LDA run on Sn3GeSi2 in Cm (remark: doubtful: it includes the strain energy of another functional's geometry) finished: formation energy = 0.1 eV per atom
PBEsol run on Li2Ba2PSb in P-6m2 finished: formation energy = -0.9 eV per atom
r²SCAN+D4 run on AlGa2Si3P3 in Cm finished: formation energy = -0.4 eV per atom
HSE06 run on Ca4Mg6ZnIn3 in P1 finished: formation energy = -0.2 eV per atom
SevenNet-0 (machine-learned potential) run on MgHgS2 in Pmc21 finished: formation energy = -0.7 eV per atom
PBEsol run on alpha-LaS2 finished: formation energy = -1.9 eV per atom [experiment: LaS2 (phase not stated): formation enthalpy = -656 kJ/mol (298 K)]
PET-OMat-S (machine-learned potential) run on Rb4Li4SeSTe2 in I4mm finished: formation energy = -1.1 eV per atom
r²SCAN+D3(BJ)-ATM run on SrPO3F in P21/c finished: formation energy = -3.1 eV per atom
OFR2 run on PdAuIn2 in P-3m1 (remark: doubtful: it includes the strain energy of another functional's geometry) finished: formation energy = -0.4 eV per atom
PBEsol run on Pb4CdS3Se2 in R3m finished: formation energy = -0.5 eV per atom
rev-vdW-DF2 run on CoCl3 in R-3, sheet, 1 layer finished: formation energy = -0.8 eV per atom
r²SCAN+SOC run on SrAuP in I-4m2 (remark: doubtful: it includes the strain energy of another functional's geometry) finished: formation energy = -1.0 eV per atom